Computed values

- Li2V2Se3S (P3m1, #156): DFT (PBEsol) lowest zone-center optical phonon frequency (negative if imaginary) 54.00 cm⁻¹
- Co3PtPdNi7 (Pmmm, #47): SevenNet-l3i5 (machine-learned potential) lowest zone-center optical phonon frequency (negative if imaginary) 85.48 cm⁻¹
- Fe3Ni7 (C2/m, #12): DFT (PBEsol) lowest zone-center optical phonon frequency (negative if imaginary) 133.6 cm⁻¹
- Nb4Ga4BiSb3 (I4mm, #107): PET-OMat-S (machine-learned potential) lowest zone-center optical phonon frequency (negative if imaginary) 62.14 cm⁻¹